Calculated properties

Q: What does Boltzmann equation in PET-MAD, on a structure that the potential relaxed and DFT didn't give for Cs2SnTe4Zn in C2/c (temperature: 300)?
A: The isotropic average of the lattice thermal conductivity κ_l at 300 K from MLP-based BTE calculations is 0.26 W/(m·K), the phonon thermal conductivity in the direction of highest conductivity at 300 K from Boltzmann transport calculations with an ML potential is 0.30 W/(m·K), the lowest directional lattice thermal conductivity at 300 K from the Boltzmann transport equation with a machine-learning interatomic potential is 0.18 W/(m·K), the max-to-min anisotropy ratio of the phonon thermal conductivity at 300 K from BTE calculations with a machine-learned force field is 1.73, the mean lattice contribution to the thermal conductivity at 300 K with all elements monoisotopic (Boltzmann equation, machine-learnt potential) is 0.26 W/(m·K) and the average phonon broadening relative to mode frequency at 300 K from the BTE with a machine-learning force field is 5.70 %.

Task: estimate the r2SCAN+rVV10 result for CaAl3(NO2)F12 in R-3m.
Answer: net magnetization 0.00 Bohr magnetons per atom